Compound; Space group; System; Theory; Remark; Result
monolayer H-WTe2 on a polar monolayer of α-In2Se3; -; 2×2 on √3×√3 cells, rotated by 30°, the polar layer strained to fit, the polar layer's dipole towards H-WTe2, which lies on its fourfold side; rev-vdW-DF2; not checked against measurements; "valence band maximum relative to the vacuum above -4.915 eV; conduction band minimum relative to the vacuum above -4.343 eV"
adsorbed CH2CCHC on Al-terminated θ-CuAl2(001); -; -; optB88-vdW//rev-vdW-DF2; "the same calculation in rev-vdW-DF2 missed its lab check; the surface itself rearranges"; formation energy (against CH4(g) and H2(g)) 4.72 eV
clean α-Al2O3(0001); -; N atom (bonded to 2 C and Si) of intact adsorbed SiH(NMe2)3, coverage 0.73 per nm²; PBEsol ΔSCF on r²SCAN+rVV10 geometries; not checked against measurements; core-level N 1s binding-energy shift (relative to N bonded to 2 C and Si in gaseous SiH(NMe2)3) 1.00 eV
trivanadium silicide; No. 223; antisite mixing between the sublattices, long-range order parameter 0.75, where 1 is ordered and 0 random, atoms at rest, averaged over directions; LDA + Kubo-Greenwood on PBEsol geometries; not checked against measurements; residual resistivity 106 μΩ cm